Computed values

Mo5Si3 (I4/mcm, #140), hop of a host Mo atom into an adjacent Mo vacancy, Mo(4b) → Mo(4b) jump between equivalent sites, d = 2.45 Å, fractional displacement (0, 0, -0.5); LAK + a wind-force scattering model (remark: the same calculation in r2SCAN missed its lab check; its sign is often wrong in transition metals); electron-wind coefficient K, the wind's effective charge times the resistivity (negative if pushed along the electron flow) (current along the jump): -176 μΩ cm
ZrSi2 (Cmcm, #63), hop of a host Si atom into an adjacent Si vacancy, Si(4c) → Si(4c) jump between equivalent sites, d = 2.6 Å, fractional displacement (-0.5, 0, -0.5), site with nearest neighbor Si at 2.60 Å; r²SCAN + a wind-force scattering model (remark: this method missed its lab check; the scattering model may not suit this case; its sign is often wrong in transition metals); electron-wind coefficient K, the wind's effective charge times the resistivity (negative if pushed along the electron flow) (current along the jump): -213 μΩ cm; electron-wind coefficient K, the wind's effective charge times the resistivity (negative if pushed along the electron flow) (current along a): -207 μΩ cm; electron-wind coefficient K, the wind's effective charge times the resistivity (negative if pushed along the electron flow) (current along c): -218 μΩ cm
MoAl5 (R-3c, #167), hop of a host Al atom into an adjacent Al vacancy, Al(12c) → Al(18e), jump distance 2.71 Å, fractional jump vector (0.34, 0, 0.08); r²SCAN + a wind-force scattering model (remark: this method missed its lab check; the calculated sign isn't robust; its sign is often wrong in transition metals); electron-wind coefficient K, the wind's effective charge times the resistivity (negative if pushed along the electron flow) (current along the jump): -16 μΩ cm; electron-wind coefficient K, the wind's effective charge times the resistivity (negative if pushed along the electron flow) (current along c): -33 μΩ cm; electron-wind coefficient K, the wind's effective charge times the resistivity (negative if pushed along the electron flow) (current across c): 10 μΩ cm
Mo (Im-3m, #229), exchange of a solute V atom with a neighboring Mo vacancy, jump distance 2.73 Å, fractional displacement (0.5, 0.5, 0.5); RPBE + a wind-force scattering model (remark: the same calculation in r2SCAN missed its lab check; its sign is often wrong in transition metals); electron-wind coefficient K, the wind's effective charge times the resistivity (negative if pushed along the electron flow) (current along the jump): 82 μΩ cm
AlAu (P21/m, #11), hop of a host Au atom into an adjacent Au vacancy, Au(2e, NN Al at 2.61 Å) → equivalent site, 3.43 Å hop, fractional displacement (0, -1, 0), cell angle β = 92°; PBEsol + a wind-force scattering model (remark: the same calculation in r2SCAN missed its lab check; may depend on the cell's size); electron-wind coefficient K, the wind's effective charge times the resistivity (negative if pushed along the electron flow) (current along the jump): -143 μΩ cm
Pd2Si (P-62m, #189), hop of a host Si atom into an adjacent Si vacancy, Si(1b) → Si(1b) jump between equivalent sites, d = 3.5 Å, fractional displacement (0, 0, 1); RPBE + a wind-force scattering model (remark: the same calculation in r2SCAN missed its lab check; the crystal distorts easily, so it may depend on the cell; may depend on the cell's size; another atom leaves its site on the way; its sign is often wrong in transition metals); electron-wind coefficient K, the wind's effective charge times the resistivity (negative if pushed along the electron flow) (current along the jump): 68 μΩ cm
AlNi (Pm-3m, #221), hop of a host Al atom into an adjacent Al vacancy, jump distance 2.86 Å, fractional displacement (1, 0, 0); PBEsol + a wind-force scattering model (remark: the same calculation in r2SCAN missed its lab check; the calculated sign isn't robust; its sign is often wrong in transition metals); electron-wind coefficient K, the wind's effective charge times the resistivity (negative if pushed along the electron flow) (current along the jump): 22 μΩ cm
Rh (Fm-3m, #225), hop of a single Ag impurity into an adjacent Rh vacancy, jump distance 2.69 Å, fractional displacement (0, 0.5, 0.5); r²SCAN + a wind-force scattering model (remark: this method missed its lab check; the calculated sign isn't robust; its sign is often wrong in transition metals); electron-wind coefficient K, the wind's effective charge times the resistivity (negative if pushed along the electron flow) (current along the jump): 0.000 μΩ cm
Au (Fm-3m, #225), hop of a single Pd impurity into an adjacent Au vacancy, jump distance 2.92 Å, fractional displacement (0, 0.5, 0.5); r²SCAN + a wind-force scattering model (remark: this method missed its lab check); electron-wind coefficient K, the wind's effective charge times the resistivity (negative if pushed along the electron flow) (current along the jump): -62 μΩ cm
Al3Ni2 (P-3m1, #164), hop of a host Ni atom into an adjacent Ni vacancy, jump distance 2.72 Å, fractional displacement (0.33, 0.67, -0.29); r²SCAN + a wind-force scattering model (remark: this method missed its lab check; its sign is often wrong in transition metals); electron-wind coefficient K, the wind's effective charge times the resistivity (negative if pushed along the electron flow) (current along the jump): -371 μΩ cm; electron-wind coefficient K, the wind's effective charge times the resistivity (negative if pushed along the electron flow) (current along c): -489 μΩ cm; electron-wind coefficient K, the wind's effective charge times the resistivity (negative if pushed along the electron flow) (current across c): -326 μΩ cm
Mo3Al8 (C2/m, #12), hop of a host Al atom into an adjacent Al vacancy, migration from Al Wyckoff position 4i (closest atom: Al, 2.65 Å) to Al position 4i (closest atom: Al, 2.68 Å), jump length 2.69 Å, vector (0.04, -0.5, -0.19) in lattice coordinates, β = 101° setting; LAK + a wind-force scattering model (remark: the same calculation in r2SCAN missed its lab check; the scattering model may not suit this case; may be far off, as the crystal has few carriers; the calculated sign isn't robust; its sign is often wrong in transition metals); electron-wind coefficient K, the wind's effective charge times the resistivity (negative if pushed along the electron flow) (current along the jump): -1183 μΩ cm
Ru (P63/mmc, #194), exchange of a solute V atom with a neighboring Ru vacancy, jump distance 2.64 Å, fractional displacement (0.33, 0.67, 0.5); PBEsol + a wind-force scattering model (remark: the same calculation in r2SCAN missed its lab check; its sign is often wrong in transition metals); electron-wind coefficient K, the wind's effective charge times the resistivity (negative if pushed along the electron flow) (current along the jump): 112 μΩ cm
LuSi (Cmcm, #63), hop of a host Si atom into an adjacent Si vacancy, jump distance 3.75 Å, fractional displacement (0, 0, -1); RPBE + a wind-force scattering model (remark: the same calculation in r2SCAN missed its lab check; its sign is often wrong in transition metals); electron-wind coefficient K, the wind's effective charge times the resistivity (negative if pushed along the electron flow) (current along the jump): -125 μΩ cm
AlMo3 (Pm-3n, #223), hop of a host Al atom into an adjacent Al vacancy, jump distance 4.28 Å, fractional displacement (0.5, 0.5, 0.5); RPBE + a wind-force scattering model (remark: the same calculation in r2SCAN missed its lab check; the scattering model may not suit this case; its sign is often wrong in transition metals); electron-wind coefficient K, the wind's effective charge times the resistivity (negative if pushed along the electron flow) (current along the jump): 145 μΩ cm
Ru2Si (Pnma, #62), hop of a host Ru atom into an adjacent Ru vacancy, 2.69 Å hop, Δr = (-0.5, 0, -0.08) in fractional coordinates, from the Ru 4c site (NN Si, 2.45 Å) to a symmetry-equivalent site; RPBE + a wind-force scattering model (remark: the same calculation in r2SCAN missed its lab check; its sign is often wrong in transition metals); electron-wind coefficient K, the wind's effective charge times the resistivity (negative if pushed along the electron flow) (current along the jump): 374 μΩ cm
TiAl2 (Cmmm, #65), hop of a host Al atom into an adjacent Al vacancy, 2.86 Å hop from Al 2d to Al 4j, jump vector (0.5, -0.17, 0) in fractional coordinates, a < b; LAK + a wind-force scattering model (remark: the same calculation in r2SCAN missed its lab check; the scattering model may not suit this case; its sign is often wrong in transition metals); electron-wind coefficient K, the wind's effective charge times the resistivity (negative if pushed along the electron flow) (current along the jump): -53 μΩ cm